With r2SCAN, we obtain for a Ga atom (with a share of the trapped electrons; neighbours O at 1.81, 1.84, 1.85 and 1.85 Å; nearest metal Ga at 2.80 Å; 2.34 Å from the defect) at an O vacancy (charge 0; the missing O was bonded to 2 Ga and 2 Zn; nearest metals Zn at 1.6 Å, Ga at 1.6 Å, Zn at 2.2 Å, Ga at 2.3 Å and Ga at 3.2 Å) in amorphous Ga-Zn oxide (Ga:Zn = 5:1) (remark: not checked against measurements; a learned potential made the glass; with the core hole its sign may differ) an initial-state Ga 1s binding-energy shift (relative to its element's mean in the defect-free film) of 0.38 eV and an initial-state Ga 1s binding-energy shift (relative to the same atom without the defect) of 0.40 eV. With r2SCAN, we obtain for a Ga atom (bonded to 4 O; 3.75 Å from the defect) at an O vacancy holding one H (charge -1; as H on metal; the missing O was bonded to 3 In and 1 Ga; nearest metals Ga at 2.0 Å, Ga at 2.2 Å, In at 2.3 Å, In at 2.3 Å and In at 2.9 Å) in amorphous InGaZnO4 (remark: not checked against measurements; a learned potential made the glass; metals trap two of the electrons, and in HSE06 such forms are almost never as stable as charge +1; includes a lasting rearrangement of the glass; without the cell's charged background, about 0.2 eV higher per unit of positive charge; with the core hole its sign may differ) an initial-state Ga 1s binding-energy shift (relative to its element's mean in the defect-free film) of 0.07 eV and an initial-state Ga 1s binding-energy shift (relative to the same atom without the defect) of 0.15 eV. With r2SCAN, we obtain for a Ga atom (bonded to 4 O; 3.98 Å from the defect) at an O vacancy (charge 0; the missing O was bonded to 4 Ga; nearest metals Ga at 1.8 Å, Ga at 2.1 Å, Ga at 2.3 Å, Ga at 2.3 Å and Ga at 3.2 Å) in a-InGaO (In:Ga = 1:2) (remark: not checked against measurements; a learned potential made the glass; with the core hole its sign may differ) an initial-state Ga 1s binding-energy shift (relative to its element's mean in the defect-free film) of 0.23 eV and an initial-state Ga 1s binding-energy shift (relative to the same atom without the defect) of 0.24 eV. Calculations on a Ga atom (bonded to 5 O; 3.84 Å from the defect) at an O vacancy (charge +2; the missing O was bonded to 3 Ga; nearest metals Ga at 1.8 Å, Ga at 2.2 Å, Ga at 2.4 Å, Ga at 2.4 Å and Ga at 3.2 Å) in amorphous Ga2O3 with r2SCAN (remark: not checked against measurements; a learned potential made the glass; includes a lasting rearrangement of the glass; without the cell's charged background, about 0.2 eV higher per unit of positive charge; with the core hole its sign may differ) yield an initial-state Ga 1s binding-energy shift (relative to its element's mean in the defect-free film) of 0.14 eV and an initial-state Ga 1s binding-energy shift (relative to the same atom without the defect) of 0.08 eV.